DFT results

1. wurtzite AlN (space group P63mc), Ge on Al's site next to a vacancy of N, charge -1, spin 1/2, about Cs symmetry, nucleus: Al with 3 N at 1.94 to 1.98 Å, with the most spin: PBEsol on HSE06 geometries (remark: this charge is never the stable one; the isotropic part lacks core polarization) isotropic ²⁷Al HFCC 23.2 MHz, b(²⁷Al) = (A_∥ − A_iso)/2 8.55 MHz
2. sapphire (alumina), Tc_Al defect, charge +2, spin 1, about C1 symmetry, nucleus: Al with 6 O at 1.84 to 1.96 Å, 3.32 Å from the atom with the most spin: HSE06 (remark: the isotropic part lacks core polarization) isotropic ²⁷Al HFCC 6.79 MHz, b(²⁷Al) = (A_∥ − A_iso)/2 1.07 MHz